Calculations on the neutral O self-interstitial (O(i)) in tetragonal HfTiO4 [P-42_1m] (relative to the pure elements, supercell of 24 atoms) with DFT-PBE yield a formation enthalpy of 1.43 eV.
Calculations on a neutral C interstitial (C(i)) in trigonal WRuN2 [P3m1] (relative to the pure elements, supercell of 32 atoms) with PET-OMAD-S (machine-learned potential) yield a formation enthalpy of 5.50 eV.
With DFT (LDA), we obtain for a neutral Si-on-Sn antisite (site 2 of 2) in Sn2GeSiO8 [Cmm2] (24-atom cell, from the pure elements) (remark: doubtful: it includes the strain energy of another functional's geometry) a formation enthalpy of -1.09 eV.
With LAK, we obtain for a neutral O interstitial in HfWC [P3m1] (27-atom cell, from the pure elements) (remark: doubtful: it includes the strain energy of another functional's geometry) a formation enthalpy of -2.09 eV.
With PET-OMat-S (machine-learned potential), we obtain for a neutral Bi vacancy defect (VBi) (next to 3 Sn and 1 Zn) in rhombohedral ZnSnBi2 [R3m] (relative to the pure elements, supercell of 28 atoms) a formation enthalpy of 1.12 eV.
With MACE-MPA-0+D3(BJ) (machine-learned potential), we obtain for a neutral Sr-on-Ti antisite defect (SrTi) in monoclinic BaSrTi2O6 [Pm] (relative to the pure elements, supercell of 30 atoms) a formation enthalpy of 7.50 eV.
Calculations on a neutral Li interstitial (Li(i)) in triclinic SiO2 [P1] (Si-rich limit, 24-atom supercell) with DFT-PBEsol yield a formation enthalpy of 1.08 eV.
Calculations on a neutral Si vacancy in CeCo2Si2 [I4/mmm] (25-atom cell, from the pure elements) with MACE-MPA-0 (machine-learned potential) yield a formation enthalpy of 3.27 eV.
Calculations on a neutral Se vacancy in pyrite-type CdSe2 [Pa-3] (24-atom cell, Se-rich) with PBE+D3(BJ) (remark: doubtful: it includes the strain energy of another functional's geometry) yield a formation enthalpy of 0.90 eV.
Calculations on a neutral Zr interstitial in Zr2Fe [I4/mcm] (24-atom cell, Zr-rich) with DFT-r2SCAN yield a formation enthalpy of 3.57 eV.
With DFT-PBEsol, we obtain for a neutral Li interstitial (Li(i)) in chalcopyrite MgSiAs2 (relative to the pure elements, supercell of 32 atoms) a formation enthalpy of 0.25 eV.
Calculations on a neutral O vacancy defect (VO) (next to 2 Al) in tetragonal Pb2AlNbO6 [P4/mmm] (relative to the pure elements, supercell of 30 atoms) with DFT-PBE yield a formation enthalpy of 4.65 eV.